First-principles data

crystal, system, theory, remark, result
vacancy of O at the head-to-tail 90° domain wall on (011) in polar orthorhombic (Pca21) HfO2, "a twin that exchanges b and c, by the operation (a,c,b), charge +2, defect at (0.25, 0.75, 0.75) of the non-polar parent's cell, 3-fold O site, one defect per 74 Å² of wall", r2SCAN on r2SCAN+rVV10 geometries, "not checked against measurements; the periodic cell distorts the wall's potential step; a lower state, in which the wall leaves or distant rows reverse, isn't counted; the wall slides freely from some places; uncorrected for its images' field, which can attract the wall", energy of attraction between the defect and the domain wall (negative if they repel) 0.809 eV
the reaction COOH* → COH* + O* on Mo(110), -, rev-vdW-DF2, -, "TS O···C distance (bond cleavage) 1.67 Å; abs(ν_imag) at the TS, rigid slab 371 cm^-1; q_ads(TS), net Bader charge -1.27 e; ZPE correction to the forward barrier -0.07 eV"
dissociative electron attachment to gas-phase CF3I yielding CF3⁻ + I, -, B2GP-PLYP-D3(BJ)//ωB97X-D3(BJ), not checked against measurements, minimum energy thermochemically required for the reaction at 0 K 0.51 eV
amorphous In2O3 (a-In2O3), "In atom (bonded to 6 O; to 5 O without the defect; 3.14 Å from the defect) at interstitial H (charge -1; as a hydroxyl; nearest metals In at 2.7 Å, In at 2.8 Å, In at 2.9 Å, In at 3.0 Å and In at 3.1 Å)", r2SCAN, "such values missed their lab check, which had only other elements; a learned potential made the glass; it may ionize in a larger cell; metals trap two of the electrons, and in HSE06 such forms are almost never as stable as charge +1", indium-115 quadrupolar coupling C_Q -208 MHz; η_Q 0.67